DFT results

When the neutral B interstitial in C₅MoTiZr₃ (Cm) (supercell of 30 atoms) is calculated with GGA-PBEsol, the density of states within about 0.4 eV of the Fermi energy is 0.261 states/eV per atom.
We ran GGA-PBEsol on a neutral F vacancy (2-fold site) in Rb2FeF5 (P4/mmm) (32-atom cell) (remark: not the ground state) and found that its net μ_spin per cell is 19 Bohr magnetons and its maximum site-projected spin moment is 4.045 Bohr magnetons.
We ran HSE12s on a (110)-oriented AgAl₂V surface (P4/mmm) (3.9 Å thick) and found that its calculated electronic band gap is 0.00 eV.
When Pb₆S₈SbSn (P1) (near pair) is calculated with GGA-PBEsol, the calculated electronic gap between occupied and empty levels is 0.000 eV.
When the neutral N interstitial in Ag₇Au₂InSn₂ (P3m1) (48 atoms per supercell, pure elements as reference) is calculated with SevenNet-l3i5 (machine-learned potential), the formation energy is 1.90 eV.
When C₂InSSc₄ (P-6m2) is calculated with PET-OMat-S (machine-learned potential), the single-crystal elastic constant C44 is 42.15 GPa, the ν (Hill average) is 0.230, the polycrystalline longitudinal sound velocity is 6.259 km s⁻¹, the transverse elastic wave velocity in the polycrystal is 3.704 km s⁻¹ and the elastic Debye temperature θD is 473.0 K.
We ran r2SCAN meta-GGA on a neutral Fe-on-Mn antisite defect in Co₃Fe₄Mn (R-3m) (supercell of 32 atoms) and found that its mean outward NN displacement Δr around the defect is -0.025 angstrom and its maximum host-atom displacement Δr_max is 0.038 angstrom.
We ran r2SCAN meta-GGA on a Zr-for-Y substitution in Al₂Ni₆Y₃ (Im-3m) (1-in-12 replacement) and found that its density of states within about 0.4 eV of the Fermi energy is 0.630 states/eV per atom.
We ran HSE06 hybrid DFT on a neutral Ga vacancy in GaScZn₂ (P4/mmm) (supercell of 32 atoms) and found that its density of states within about 0.4 eV of the Fermi energy is 0.436 states/eV per atom.
When the (101) surface of NaFeP (P4/nmm) (6.5 Å film) is calculated with GGA-PBEsol, the surface energy σ is 1.27 J m⁻².
We ran GGA-PBEsol on a Cd-for-Ga substitution (site 3 of 4) in Ga₆PSb₅ (Pmm2) (1-in-24 replacement) (remark: doubtful) and found that its substitution energy E_sub is 0.59 eV.
We ran r2SCAN meta-GGA on a neutral Hg-on-Cd antisite defect (site 2 of 5) in Cd₅HgS₃Se₃ (Cm) (supercell of 36 atoms) and found that its calculated largest gap near EF is 0.843 eV and its calculated electronic gap between occupied and empty levels is 0.843 eV.